formula; case; functional; remark; charge state stable throughout the band gap of ZnO [e]
interstitial H near the interface of amorphous Al2O3 on ZnO(11-20); host a-Al2O3, depth from interface 1: 1.8 Å, bonded neighbors: 1 O at q = +1, 1 Al at q = -1; TASK; "one site in one model; shallow levels aren't counted"; 1